Computed values

Within DFT (LDA), orthorhombic GaAlNi5Mn (space group No. 42) is found to have a DOS near E_F (about ±0.4 eV) of 0.771 states/eV per atom, a near-E_F spin polarization of 13.04 % and a highest spin magnetic moment among all atomic sites of 3.217 Bohr magnetons.
hexagonal AlPtHf (space group No. 189) was studied in DFT-PBEsol, where its DOS near E_F (about ±0.4 eV) equals 0.360 states/eV per atom.
Within optB86b-vdW, a phosphorus dopant on a carbon site (site 4 of 6) in triclinic ordered Sn1.5Si2.5GeC3 (space group No. 1) (on 1 of 12 sublattice sites) (remark: doubtful: the cells may differ in a second way, such as a distortion that only some of them made, so their differences needn't come from the stated change) is found to have a DOS near E_F (about ±0.4 eV) of 0.185 states/eV per atom.
rhombohedral MoTaS4 (space group No. 160) was studied in rVV10, where its DOS near E_F (about ±0.4 eV) equals 0.358 states/eV per atom.
rhombohedral Ag5CuSn6 (space group No. 148) was studied in DFT-HSE06, where its DOS near E_F (about ±0.4 eV) equals 0.329 states/eV per atom.
Within DFT (LDA), a lithium dopant on a platinum site in L12 Cu3Pt (on 1 of 8 sublattice sites) is found to have a DOS near E_F (about ±0.4 eV) of 0.387 states/eV per atom.
orthorhombic Al6Pd4Nb5Hf (space group No. 38) was studied in r2SCAN+SOC, where its DOS near E_F (about ±0.4 eV) equals 0.536 states/eV per atom.
Cd substituting for Mg in SrMgIn2Al (space group I-4m2) (1 in 5) was studied in DFT-HSE06, where its DOS near E_F (about ±0.4 eV) equals 0.219 states/eV per atom.
BaSrLa2Al4O12 (space group I4/mmm) was studied in TM, where its DOS near E_F (about ±0.4 eV) equals 0.602 states/eV per atom.
Within DFT-PBEsol, a copper dopant on an iridium site (next to 12 Ir) in tetragonal RhIr3 (space group No. 123) (on 1 of 24 sublattice sites) is found to have a DOS near E_F (about ±0.4 eV) of 1.038 states/eV per atom.
A neutral vacant tin site in tetragonal SnNb2Ti (space group No. 131) (32-atom simulation cell) was studied in BLYP (remark: doubtful: the average over energy may be far from the value at the Fermi level itself, and can even change the other way), where its DOS near E_F (about ±0.4 eV) equals 1.316 states/eV per atom.
tetragonal Rh4YSi2 (space group No. 136) was studied in DFT-HSE06, where its DOS near E_F (about ±0.4 eV) equals 0.410 states/eV per atom.
Within DFT-r2SCAN, hexagonal TiPo (space group No. 194) is found to have a DOS near E_F (about ±0.4 eV) of 0.948 states/eV per atom.
A scandium dopant on a titanium site in cubic Cr2Ti (space group No. 227) (on 1 of 8 sublattice sites) was studied in DFT-r2SCAN, where its DOS near E_F (about ±0.4 eV) equals 0.676 states/eV per atom.
Within DFT (LDA), a mercury dopant on an aluminum site in hexagonal AlCoU (space group No. 189) (on 1 of 9 sublattice sites) is found to have a DOS near E_F (about ±0.4 eV) of 1.723 states/eV per atom, a near-E_F spin polarization of 27.27 %, a total magnetic moment per cell of 7.131 Bohr magnetons and a highest spin magnetic moment among all atomic sites of 0.950 Bohr magnetons.
Within DFT-PBEsol, tetragonal Mg5La2Si3 (space group No. 99) is found to have a DOS near E_F (about ±0.4 eV) of 0.428 states/eV per atom.